Simulation summary

When Cr on Al's site in Al8SbAs7 in F-43m (an ordered alloy, on the 16e site with 3 As + 1 Sb neighbours at a mean 2.49 Å) is calculated with r²SCAN with HSE06 band edges (remark: unreliable, as a larger cell changes the relaxation energy greatly; this method missed its lab check on levels), the relaxation energy (hole capture at charge -1) is 0.13 eV and the mean phonon energy (hole capture at charge -1) is 33 meV.

We ran RPBE + defect scattering theory on Cl(i) in AuAl in P21/m (one host Au atom dislodged from its regular site, lattice angle β of 92°) (remark: not checked against measurements; less reliable, as a host atom has left its site; may depend on the cell's size) and found that its residual resistivity in the dilute limit (averaged over directions) is 28.8 μΩ cm per at.%.

When the Si-Si bond rupture of SiH2-Si under attack by water (with help from H3PO4) in aqueous solution, on an edge of a ten-atom cage of silicon with H caps, as on a (100) face (cluster model) (3 additional explicit water molecules, 1 M etchant, direct pathway without adduct formation) is calculated with r²SCAN-D4/SMD//B3LYP-D4 (remark: this method missed its lab check; the change with temperature is unreliable), the log10 of the Eyring rate per bond in s⁻¹ (80 °C, 1 mol/L of etchant) is -7.4 and the log10 of the Eyring rate per bond in s⁻¹ (160 °C, 1 mol/L of etchant) is -5.5.

We ran DFT (r2SCAN) on interface diffusion of Th along the Ir(111)‖3C-SiC(111) coincidence interface (Si-terminated 3C-SiC) (near-coincidence 4:3 cell, rotated through 30°, SiC layer under 1.9% and 1.9% in-plane strain) (remark: this method missed its lab check; an idealized interface) and found that its activation energy including any defect formation (along [-101]) is 3.62 eV, its activation energy including any defect formation (along [1-21]) is 3.62 eV, its activation energy in the easiest direction minus the bulk's is 0.62 eV and its activation energy in the easiest direction minus the bulk's, plus the segregation energy is -1.13 eV.

We ran r²SCAN on HSE06 geometries on Si(Hf)-Al(Hf) in ordered Hf0.5Zr0.5O2 in Pc (polar orthorhombic phase, Hf and Zr in alternate (001) planes, charge 0, spin 1/2, about C1 symmetry, nucleus: Hf with 7 O at 2.05 to 2.37 Å, 3.6 Å from the atom with the most spin) (remark: a lower, rearranged state exists; the isotropic part lacks core polarization) and found that its isotropic ¹⁷⁷Hf hyperfine coupling a is -9.03 MHz and its axial ¹⁷⁷Hf hyperfine coupling b (A∥ = a + 2b) is 0.70 MHz.

We ran r²SCAN molecular dynamics on the recoil ejection of Hf from the surface of HfO2(-111) (monoclinic), bare slab with 0.8 HF per nm² added (kick along the outward normal to the Hf atom, which has 6 Hf-O and 1 Hf-F bonds to the surface and lies 1.71 Å below the highest atom, 1.31 nm² cell at 0 K, one trajectory after a recoil of 25.3 eV, the departing fragment being the kicked atoms with any ligands that hung on them, less any that have broken away) and found that its force pulling the departing fragment back (at 113.43 fs) is 0.25 eV/Å, its force pulling the departing fragment back (at 146.25 fs) is 2.16 eV/Å, its force pulling the departing fragment back (at 177.22 fs) is -2.78 eV/Å, its force pulling the departing fragment back (at 206.95 fs) is 0.30 eV/Å and its force pulling the departing fragment back (at 241.94 fs) is -3.01 eV/Å.

We ran LAK on r²SCAN geometries on an O atom (bonded to 1 In and 2 Ga at 1.80 to 2.17 Å) in amorphous ternary oxide containing indium and gallium in a mole ratio of 1 to 5 (quenched structure 4, no defects) (remark: such values missed their lab check; a learned potential made the glass) and found that its quadrupole coupling C_Q of ¹⁷O is -4.37 MHz.

We ran r²SCAN+rVV10 on polar orthorhombic (Pca21) ZrO2 with C on 1.56% of the anion sites and compensating vacancies on 1.56% of the O sites (stress-free, Zr32CO62 cell) and found that its mean static permittivity (at fixed strain) is 27.3, its static permittivity along the long axis a (at fixed strain) is 21.4, its static permittivity along b (at fixed strain) is 29.0 and its static permittivity along the polar axis c (at fixed strain) is 31.6.

When a Zn atom (bonded to 4 O; to 5 O without the defect; 3.47 Å from the defect) at interstitial H (charge -1; as H on metal; nearest metals Ga at 1.6 Å, Ga at 1.9 Å, Zn at 3.1 Å, In at 3.1 Å and Ga at 3.4 Å) in amorphous oxide with a metal composition of In:Ga:Zn = 2:1:2 is calculated with HSE06 on r²SCAN geometries (remark: such values missed their lab check; a learned potential made the glass; usually not the lowest form at this charge; includes a lasting rearrangement of the glass), the quadrupole coupling C_Q of ⁶⁷Zn is 24.0 MHz.

When Ti on Al's site next to Zn on Al's site in wurtzite AlN in P63mc (charge -1, spin 1/2, about Cs symmetry, nucleus: Zn with 4 N at 2.00 to 2.05 Å, part of the defect, 2.95 Å from the atom with the most spin) is calculated with DD-PBE0 on HSE06 geometries (remark: the isotropic part lacks core polarization), the isotropic ⁶⁷Zn hyperfine coupling a is -0.61 MHz and the axial ⁶⁷Zn hyperfine coupling b (A∥ = a + 2b) is -0.29 MHz.

When Ti(i) in diamond-cubic germanium in Fd-3m (at the measured lattice, charge +1, spin 3/2, about Td symmetry, nucleus: Ge with 4 Ge at 2.43 to 2.52 Å and 1 Ti at 2.57 Å, 2.57 Å from the atom with the most spin, mean of 4 alike) is calculated with r²SCAN on HSE06 geometries (remark: the isotropic part lacks core polarization), the isotropic ⁷³Ge hyperfine coupling a is 3.19 MHz and the axial ⁷³Ge hyperfine coupling b (A∥ = a + 2b) is -0.35 MHz.

When As on Se's site at the Se core of the 30° Shockley partial in zinc(II) selenide (ZnSe) in F-43m (b = 1/6⟨112⟩, ξ ∥ ⟨110⟩, slip plane (111), lowest-energy core configuration found, one defect every 16.0 Å along the line) is calculated with HSE06 on r²SCAN geometries (remark: the same calculation in r2SCAN missed its lab check in Si; includes the potential of a charged line, which depends on the cell), the binding energy to the dislocation (positive if they attract, Fermi level 1.03 eV above the valence band) is 1.54 eV and the binding energy to the dislocation (positive if they attract, Fermi level 2.31 eV above the valence band) is -0.24 eV.

We ran DFT (r2SCAN) on trimolybdenum silicide (Mo3Si) in Pm-3n (Cr3Si-type crystal, [100] shear loading on (011), cell otherwise free to relax) and found that its distance between the Mo-Si neighbours that the load stretches most (at 0% shear strain) is 2.731 Å, its distance between the Mo-Si neighbours that the load stretches most (at 1.4% shear strain) is 2.742 Å, its distance between the Mo-Si neighbours that the load stretches most (at 3.5% shear strain) is 2.761 Å, its distance between the Mo-Si neighbours that the load stretches most (at 7% shear strain) is 2.793 Å, its distance between the Mo-Si neighbours that the load stretches most (at 10.5% shear strain) is 2.826 Å and its distance between the Mo-Si neighbours that the load stretches most (at 14% shear strain) is 2.861 Å.

We ran ωB97X-V on TS(CoH(PF3)4 + Cl → Co(PF3)4 + HCl, gas-phase abstraction) (doublet reaction channel) and found that its Co-H distance (breaking bond) is 1.56 Å, its Co-H Mayer bond order (breaking bond) is 0.50, its Cl-H distance (forming bond) is 1.69 Å and its Cl-H Mayer bond order (forming bond) is 0.36.

When the etch step F(g) → F (on its neighbour Si), with the surface's C-Si parted (the first reaction of F• near the C-Si back bond of (*Si)3CF) on F-terminated 4H-SiC(000-1), one F per top C atom (0.98 nm² surface cell) is calculated with rev-vdW-DF2//r²SCAN+rVV10 (remark: not checked against measurements; on the hexagonally stacked one of this polytype's two terraces), the adsorption energy before reaction (negative if bound) is -0.26 eV and the reaction energy (from the separated reactants to the product) is -2.50 eV.

We ran binary-encounter-Bethe (BEB) theory on G0W0 levels//ωB97X-D3(BJ) on gaseous SnOI (name: iodooxotin) (remark: not checked against measurements) and found that its electron-impact ionization rate coefficient (Maxwellian electrons, kT = 2 eV) is 5.6e-16 m³/s, its electron-impact ionization rate coefficient (Maxwellian electrons, kT = 3 eV) is 4e-15 m³/s, its electron-impact ionization rate coefficient (Maxwellian electrons, kT = 5 eV) is 2.2e-14 m³/s and its electron-impact ionization rate coefficient (Maxwellian electrons, kT = 10 eV) is 9.8e-14 m³/s.

We ran DFT-PBEsol on the band of the bend of OH bonded to Si (the lower in wavenumber of 2 such; 4 modes per cell) at the reacting site before the step O-H* + SiMe3Cl → O-SiMe3* + HCl on amorphous SiO2 with 4.1 OH per nm² (1.5 nm² cell) (remark: not checked against measurements; one small patch, and a learned potential made the glass; rough, from few k-points) and found that its infrared intensity (per cell, summed over both in-plane directions) is 1000 km/mol.

We ran DFT (r2SCAN) on a Ga atom (bonded to 5 O; 3.50 Å from the defect) at an O vacancy holding one H (charge +1; as H on metal; the missing O was bonded to 1 In, 2 Ga and 1 Zn; nearest metals Ga at 1.8 Å, Zn at 2.1 Å, Ga at 2.3 Å, In at 2.4 Å and Ga at 3.5 Å) in amorphous oxide with a metal composition of In:Ga:Zn = 1:4:1 (remark: such values missed their lab check; a learned potential made the glass) and found that its quadrupole coupling C_Q of ⁷¹Ga is 23.7 MHz and its field-gradient asymmetry η is 0.33.

When Cr(Ga) in alpha-gallium(III) oxide (neutral charge state, spin moment 3 μ_B, defect density 1×10²⁰ cm⁻³) is calculated with HSE06 (partly with r²SCAN force constants) + T-matrix and Boltzmann transport (remark: the same calculation in r2SCAN missed its lab check; leaves out scattering by the defect's spin or reorientation), the mean phonon-defect scattering rate from the mass change alone (1.5 THz) is 0.016 ns⁻¹, the mean phonon-defect scattering rate from the mass change alone (2 THz) is 0.056 ns⁻¹, the mean phonon-defect scattering rate from the mass change alone (3 THz) is 0.38 ns⁻¹, the mean phonon-defect scattering rate from the mass change alone (4 THz) is 2.3 ns⁻¹, the mean phonon-defect scattering rate from the mass change alone (6 THz) is 7.0 ns⁻¹ and the mean phonon-defect scattering rate from the mass change alone (8 THz) is 9.8 ns⁻¹.

When P substituting for Ni at the coincidence interface of Si-terminated NiSi2(111) with Ti-terminated TiN(111) (one solute atom per 0.88 nm², matched at 7:12 surface cells, rotated by 10.9°, TiN strained by -2.8% and -2.8%) is calculated with DFT (r2SCAN) (remark: not checked against measurements; an idealized interface, with no sites tried inside the TiN), the segregation energy from a substitutional site in bulk NiSi2 (negative if bound) (most stable site) is -1.73 eV.

When SiCl3N(CH3)2(ads) → N(CH3)2(ads) + SiCl3(ads) on HfSi(210) (Si termination, cell axes b < c < a) is calculated with rev-vdW-DF2 (remark: this method missed its lab check; only an estimate, as no saddle converged; further bonds break past the saddle), the activation barrier from the adsorbed reactant is 0.00 eV and the energy of the transition state relative to the gas-phase reactant is -0.92 eV.

When V(La)-Al(La) in hexagonal lanthana (charge -3, atom: Al with 4 O at 1.78 to 1.83 Å, part of the defect) is calculated with HSE06 ΔSCF on r²SCAN geometries (remark: such values missed their lab check, which had only other elements), the core-level Al 2p binding-energy shift (relative to Al on La's site at charge 0) is -0.48 eV.

We ran hybrid DFT (HSE06) on an O vacancy near the interface of HfO2 on Ga-terminated GaAs(001) (0.4 Å into the amorphous HfO2 from interface 2, the lower cation-terminated (001) face of GaAs against HfO2, at a site bonded to 2 Ga + 1 Hf) (remark: one site in one model; this method missed its lab check) and found that its isotropic Ga-69 hyperfine coupling of the atom with the most spin (charge state +1) is 541.4 MHz.

We ran ωB97M-V/SMD//B3LYP-D4 on Si–O bond cleavage in Si(OH)3-OAl(OH)2(H2O) (aluminum silicate cluster model) by H3PO4 in aqueous solution (3 additional explicit H₂O, etchant at 1 mol L⁻¹, associative reaction path) (remark: this method missed its lab check; the metal has fewer neighbors than in many solids, so may react far more easily than its film; the metal may hold too few waters; forms with a further bridge, which can be much lower, were left out) and found that its gas-phase electronic part of the Gibbs energy barrier at 25 °C is -130.0 kJ/mol, its continuum solvation part of the Gibbs energy barrier at 25 °C is 192.5 kJ/mol, its zero-point part of the Gibbs energy barrier at 25 °C is -2.2 kJ/mol, its thermal enthalpy part of the Gibbs energy barrier at 25 °C is -1.9 kJ/mol and its entropic (-TΔS) part of the Gibbs energy barrier at 25 °C is 3.6 kJ/mol.

When As(N) in β-silicon nitride (Wyckoff 6h N site, charge state -2, off-centre As, phonon–carrier scattering neglected, n_d = 1×10²⁰ cm⁻³) is calculated with PBEsol (partly with r²SCAN force constants) + T-matrix and Boltzmann transport (remark: the same calculation in r2SCAN missed its lab check on dopants that give free carriers; the defect's scattering is probably a little low; may not be converged in the phonon mesh; this method makes the pure crystal's conductivity far too high), the lattice thermal conductivity at 300 K (perpendicular to c) is 43.6 W/(m K) and the lattice thermal conductivity at 300 K (along c) is 68.4 W/(m K).

When the reaction Ni(dmap)2* → Ni(dmap)* + dmap* on Ni/Si-terminated NiSi(111) precovered with 5.2 Cl per nm² (1.54 nm² cell, dmap: 1-dimethylamino-2-propoxide) is calculated with harmonic transition-state theory on RPBE//rev-vdW-DF2 (remark: the layer rearranges into a higher form than its reference, and a lower one may exist; the search may have missed a lower arrangement of the layer; a lower path may have been missed; may be too fast, as any rise to the separated fragments isn't counted; the reactant is unbound in this method, so this means little), the log10 of the forward rate constant in s⁻¹ (200 °C) is 13.0, the log10 of the forward rate constant in s⁻¹ (300 °C) is 13.1 and the log10 of the forward rate constant in s⁻¹ (400 °C) is 13.1.

When a surface W atom (bonded to 10 W, and to C and O of the adsorbate; level with the adsorbate-free surface's top heavy atom; one of 2 alike) beside the adsorbed product of the step Co(C5H5)(CO)* → Co(C5H5)* + CO* (earlier: CoCp(CO)2 dissociates at its bond to CO) on pristine tungsten (110) substrate (adsorbed at a surface density of 0.88 × 10¹⁴ per cm²) is calculated with PBEsol ΔSCF on r²SCAN+rVV10 geometries (remark: its lab check passed, but had no case like this; the product may have lower forms), the core-level W 4f7/2 binding energy (from the Fermi level, calibrated to one measured line) is 31.28 eV and the core-level W 4f7/2 binding-energy shift (relative to the substrate's own line) is -0.11 eV.

When the recoil ejection of Cl from the surface of (111) surface of aluminum, initially bare, with 3.6 chlorine atoms added per square nanometer (kick along the outward normal to the Cl atom, which has 1 Cl-Al bond to the surface and is outermost, 0.83 nm² cell at 0 K, one trajectory after a recoil of 4.139 eV, the departing fragment being the kicked atoms with any ligands that hung on them, less any that have broken away) is calculated with r²SCAN molecular dynamics, the rise of the departing fragment (at 12.92 fs) is 0.59 Å, the rise of the departing fragment (at 24.31 fs) is 1.03 Å, the rise of the departing fragment (at 41.51 fs) is 1.53 Å, the rise of the departing fragment (at 88.75 fs) is 2.01 Å and the rise of the departing fragment (at 120.57 fs) is 2.55 Å.

We ran one-shot HSE06 on r²SCAN+rVV10 orbitals and geometries on a free-standing wurtzite (P6_3mc) GaN(0001) slab with 3 cation layers (2×2 surface unit cell (35 Å²) with 3 each of OH⁻ and H⁺ adsorbed on the positive and negative sides, respectively) (remark: not checked against measurements; sensitive to the arrangement of H; the k-mesh can miss a band edge) and found that its ionisation energy (polarization's positive face) is 5.62 eV and its electron affinity (polarization's positive face) is 2.50 eV.

We ran r²SCAN+rVV10 on trimethylsilane on bare tantalum (110) (adsorbed without dissociation, 0.81/nm²) (remark: this method missed its lab check; at best metastable, as a reacted form is lower in r2SCAN+rVV10) and found that its adsorption energy (negative if bound) is -0.85 eV.

When an O atom (bonded to 1 In, 1 Ga and 2 Zn; 3.92 Å from the defect) at an O vacancy holding two H (charge 0; as two H on metals; the missing O was bonded to 2 Ga and 2 Zn; nearest metals Zn at 1.9 Å, Ga at 2.0 Å, Ga at 2.1 Å, Zn at 2.4 Å and Zn at 3.4 Å) in amorphous In-Ga-Zn oxide (In:Ga:Zn = 1:3:2) is calculated with DFT (r2SCAN) (remark: not checked against measurements; a learned potential made the glass; with the core hole its sign may differ), the initial-state O 1s binding-energy shift (relative to its element's mean in the defect-free film) is 0.02 eV and the initial-state O 1s binding-energy shift (relative to the same atom without the defect) is -0.04 eV.

We ran r²SCAN+rVV10 on a single W adatom on the Ru_0.75Zr_0.25 top layer of Ru(0001) (remark: the added element's arrangement is assumed) and found that its distance to the nearest Ru atom (at its lowest site) is 2.34 Å, its height above the clean surface's outermost atom (at its lowest site) is 1.30 Å, its Bader charge (at its lowest site) is 0.22 e and its magnitude of its Hirshfeld spin moment (at its lowest site) is 0.00 μB.